Compound, Space group, Case, Theory, Result, experiment
Mn2Ga3, I4/mmm, -, DFT-r2SCAN, ρ 7.29 g cm⁻³; signed distance to the hull of all other phases (positive above) 89 meV/atom; E_coh 3.11 eV/atom; total DOS at the Fermi energy 0.29 per eV per atom, -
MnP-type zirconium monotelluride, -, -, r²SCAN+rVV10, ρ 7.42 g cm⁻³; signed distance to the hull of all other phases (positive above) 32 meV/atom; E_coh 5.28 eV/atom; total DOS at the Fermi energy 0.37 per eV per atom, -
2H-CuScO2, P63/mmc, -, DFT-r2SCAN, ρ 4.59 g cm⁻³; signed distance to the hull of all other phases (positive above) 12 meV/atom; E_coh 5.99 eV/atom, -
W2Al, I4/mmm, -, DFT-r2SCAN, ρ 14.05 g cm⁻³; signed distance to the hull of all other phases (positive above) 117 meV/atom; E_coh 6.49 eV/atom; total DOS at the Fermi energy 0.74 per eV per atom, -
SmRh2Ge2, I4/mmm, -, DFT-r2SCAN, ρ 9.38 g cm⁻³; signed distance to the hull of all other phases (positive above) -69 meV/atom; total DOS at the Fermi energy 0.52 per eV per atom, -
LiIn3As2S2, P-4m2, -, r²SCAN+rVV10, ρ 4.67 g cm⁻³; signed distance to the hull of all other phases (positive above) 24 meV/atom; E_coh 3.45 eV/atom, -
K3VO4 (potassium orthovanadate), Pnma, without spin polarization, r²SCAN+U, ρ 2.77 g cm⁻³, -
Gd3Ag4Cd2, I4/mmm, -, DFT-r2SCAN, ρ 9.21 g cm⁻³; signed distance to the hull of all other phases (positive above) 56 meV/atom; E_coh 3.10 eV/atom; total DOS at the Fermi energy 0.32 per eV per atom, -
fergusonite yttrium niobate, -, -, DFT-r2SCAN, ρ 5.53 g cm⁻³; signed distance to the hull of all other phases (positive above) -113 meV/atom; E_coh 7.12 eV/atom, "density = 5.57 g/cm³ (β-fergusonite, calculated from cell)"
SiPN3, Pmn21, -, DFT-r2SCAN, ρ 3.01 g cm⁻³; signed distance to the hull of all other phases (positive above) 61 meV/atom; E_coh 5.25 eV/atom, -
LiCdCl3, C2/m, -, DFT-r2SCAN, ρ 3.31 g cm⁻³; signed distance to the hull of all other phases (positive above) 27 meV/atom; E_coh 2.94 eV/atom, -
LiSrAs, Pnma, -, DFT-r2SCAN, ρ 4.04 g cm⁻³; signed distance to the hull of all other phases (positive above) -62 meV/atom; E_coh 3.29 eV/atom, -
VTcGa, P4/mmm, -, DFT-r2SCAN, ρ 8.55 g cm⁻³; signed distance to the hull of all other phases (positive above) 164 meV/atom; E_coh 4.84 eV/atom; total DOS at the Fermi energy 0.84 per eV per atom, -
InAs (indium arsenide), -, -, r²SCAN+rVV10, ρ 5.60 g cm⁻³; signed distance to the hull of all other phases (positive above) -274 meV/atom; E_coh 3.21 eV/atom, "density = 5.67 g/cm³ (cubic, 298 K), cohesive energy = 3.14 eV per atom"
BaMn2O4, P21/m, -, r²SCAN+U, ρ 5.29 g cm⁻³; signed distance to the hull of all other phases (positive above) 11 meV/atom, -
Ga4V2O9, C2/m, -, r²SCAN+U, ρ 5.40 g cm⁻³; signed distance to the hull of all other phases (positive above) 5 meV/atom, -
C11b Ti2Pd, -, -, DFT-r2SCAN, ρ 7.03 g cm⁻³; signed distance to the hull of all other phases (positive above) -31 meV/atom; E_coh 4.94 eV/atom; total DOS at the Fermi energy 0.58 per eV per atom, -
gamma-nickel orthosilicate, -, -, DFT-r2SCAN, ρ 5.35 g cm⁻³; signed distance to the hull of all other phases (positive above) 4 meV/atom; E_coh 5.58 eV/atom, "density = 5.351 g/cm³ (spinel, single crystal, 298 K)"
CaCoB, P4/nmm, -, r²SCAN+rVV10, ρ 3.60 g cm⁻³; signed distance to the hull of all other phases (positive above) -18 meV/atom; E_coh 4.79 eV/atom; total DOS at the Fermi energy 0.18 per eV per atom, -
stannite Cu2CoGeSe4, -, -, DFT-r2SCAN, ρ 5.59 g cm⁻³; signed distance to the hull of all other phases (positive above) 11 meV/atom; E_coh 3.63 eV/atom, "density = 5.55 g/cm³ (tetragonal, experimental density)"
Ti6ON, P-31c, -, DFT-r2SCAN, ρ 4.84 g cm⁻³; signed distance to the hull of all other phases (positive above) 17 meV/atom; E_coh 5.77 eV/atom; total DOS at the Fermi energy 0.48 per eV per atom, -
Al2V2O7, C2/c, -, r²SCAN+U, ρ 3.54 g cm⁻³; signed distance to the hull of all other phases (positive above) 80 meV/atom, -
V8Al3, C2/m, -, DFT-r2SCAN, ρ 5.35 g cm⁻³; signed distance to the hull of all other phases (positive above) 105 meV/atom; E_coh 4.55 eV/atom; total DOS at the Fermi energy 0.85 per eV per atom, -
ω-titanium, -, without spin polarization, DFT-r2SCAN, ρ 4.67 g cm⁻³; E_coh 4.68 eV/atom; total DOS at the Fermi energy 0.736 per eV per atom, "Ti (P63/mmc): cohesive energy = 112.7 kcal/mol, or 4.887 eV per atom (298 K); Ti (α, hexagonal, P63/mmc): density = 4.5 g/cm³"
PdTe5, P2/m, -, DFT-r2SCAN, ρ 6.97 g cm⁻³; signed distance to the hull of all other phases (positive above) 33 meV/atom; E_coh 2.71 eV/atom; total DOS at the Fermi energy 0.38 per eV per atom, -
LiMgPO4, Pnma, -, DFT-r2SCAN, ρ 3.01 g cm⁻³; signed distance to the hull of all other phases (positive above) -19 meV/atom; E_coh 5.35 eV/atom, -
T2-MgAl2C2, P-3m1, -, DFT-r2SCAN, ρ 2.98 g cm⁻³; signed distance to the hull of all other phases (positive above) -35 meV/atom; E_coh 5.01 eV/atom, -
BiNiO3 (bismuth nickelate), P21/c, -, DFT-r2SCAN, ρ 9.32 g cm⁻³; signed distance to the hull of all other phases (positive above) 36 meV/atom; E_coh 4.23 eV/atom; total DOS at the Fermi energy 0.03 per eV per atom, -
Y2MnFeO6, P21/c, -, r²SCAN+U, ρ 5.65 g cm⁻³; signed distance to the hull of all other phases (positive above) 20 meV/atom, -
Al2Sb2Te5, P-3m1, -, vdW-DF-cx, ρ 6.09 g cm⁻³; signed distance to the hull of all other phases (positive above) 86 meV/atom; total DOS at the Fermi energy 0.43 per eV per atom, -
stannite CuZn2InS4, -, -, DFT-r2SCAN, ρ 4.46 g cm⁻³; signed distance to the hull of all other phases (positive above) 5 meV/atom; E_coh 3.44 eV/atom, -
BaSn2Cl6, P-31m, -, r²SCAN+rVV10, ρ 3.28 g cm⁻³; signed distance to the hull of all other phases (positive above) 102 meV/atom; E_coh 3.61 eV/atom, -